First-principles data

According to HSE06 on r2SCAN geometries, a metal with a share of the trapped electrons at an O vacancy holding one H (charge -1; with two electrons trapped on metals) in a-Ga-Zn-O (cation ratio Ga:Zn = 1:1) (remark: such values missed their lab check; a learned potential made the glass; some sites include a lasting rearrangement of the glass) has a mean absolute ⁷¹Ga quadrupolar coupling constant C_Q over 29 sites where that atom is Ga of 26.4 MHz, a smallest absolute ⁷¹Ga NQCC (C_Q) across 29 sites where that atom is Ga of 14.0 MHz, a maximum absolute ⁷¹Ga quadrupolar coupling constant C_Q among 29 sites where that atom is Ga of 52.5 MHz, a std. dev. (1σ) of abs(C_Q) for ⁷¹Ga over 29 sites where the atom is Ga of 8.2 MHz, a mean absolute value of the quadrupole coupling C_Q of ⁷¹Ga at the 6 sites bonded to 2 O atoms and 1 H atoms of 27.3 MHz and a mean abs. C_Q(⁷¹Ga), 21 GaO_3 sites of 26.3 MHz.
At the LAK on r2SCAN geometries level, the nearest metal to an H on metal at an O vacancy holding two H (charge +2) in amorphous multicomponent oxide with In, Ga and Zn cations in a mole ratio of 1:4:1 (remark: such values missed their lab check; a learned potential made the glass; some sites include a lasting rearrangement of the glass) shows a mean absolute ⁷¹Ga quadrupolar coupling constant C_Q over 7 sites where that atom is Ga of 20.3 MHz, a smallest absolute ⁷¹Ga NQCC (C_Q) across 7 sites where that atom is Ga of 15.9 MHz, a maximum absolute ⁷¹Ga quadrupolar coupling constant C_Q among 7 sites where that atom is Ga of 25.5 MHz and a std. dev. (1σ) of abs(C_Q) for ⁷¹Ga over 7 sites where the atom is Ga of 3.2 MHz.